According to DD-PBE0, oxygen vacancy (V_O) in amorphous InGaZnO₄ quenched at 270 K/ps (remark: a learned potential made the glass; not checked against measurements) has a standard deviation over samples of the long-range migration barrier from the deepest site (charge +2) of 0.32 eV.